Computed values

Crystal & Space group & System & Method & Remark & Result \\
\hline
ordered BaSe$_{0.5}$S$_{0.5}$ & R$\bar{3}$m, #166 & lanthanum-on-barium substitution (La$_{Ba}$), optimal growth conditions for forming the defect & r2SCAN+rVV10 with HSE06 band edges & further charges may be stable & defect formation energy with E$_F$ halfway between the VBM and CBM -0.98 eV \\
BaLa2ZnS5 & I4/mcm & Zr on La's site & r2SCAN with HSE06 band edges & further charges may be stable & number of unpaired spins in charge state +1 0.00; number of unpaired spins in charge state 0 1 \\
CaLaBiFeO$_6$ (001) & Pc, #7 & terminated by 2 O, with BiFe beneath & r2SCAN & - & vacuum work function 4.8 eV \\
M'-YTaO$_4$ & P2/c, #13 & neutral vacancy on the yttrium sublattice (V$_{Y}$), yttrium chemical potential at its upper limit & r2SCAN & - & E$_f$ 15.1 eV \\
2H-SnS2 & P-3m1 & - & r2SCAN+rVV10 with HSE06 band edges & - & p-type doping limit above the VBM 0.78 eV; n-type pinning energy below the conduction band minimum -0.83 eV \\
Y$_2$FeGa$_8$ (100) & P4/mmm, #123 & Y$_2$FeGa$_3$-terminated, with 5 Ga beneath and, on the other side, terminated by 5 Ga, with Y$_2$FeGa$_3$ beneath & r2SCAN & - & mean specific surface energy 1.02 J/m²; directionally averaged mean tensile surface stress f 1.5 N/m \\
BaLa$_2$O$_4$ & Fd$\bar{3}$m, #227 & vacancy on the oxygen sublattice (V$_{O}$) & r2SCAN with HSE06 band edges & further charges may be stable & emission bandwidth at room temperature for hole capture by a center of charge +1 0.47 eV \\
ordered W$_{0.5}$Mo$_{0.5}$O$_2$ (001) & P$\bar{1}$, #2 & O-terminated, with O and Mo beneath & r2SCAN & - & site-projected magnetic moment of the outermost Mo atoms 1.13 μ_B \\